According to r2SCAN, the point defect Mn_Cd in stannite Cu2CdGeSe4 [No. 121] (substitution level 1/4) has a calculated E_LUMO − E_HOMO of 0.164 eV. At the BEEF-vdW level, Al substituting for Zn in Zn3N2 [Ia-3] (1 in 24) shows a calculated E_LUMO − E_HOMO of 0.000 eV. According to HSE06, the point defect Bi_Sn in Na3Sn2F6Cl [No. 167] (substitution level 1/4) has a calculated E_LUMO − E_HOMO of 0.000 eV. According to rVV10, the point defect Cr_W in WMo2VTe8 [No. 187] (substitution level 1/4) has a calculated E_LUMO − E_HOMO of 0.000 eV.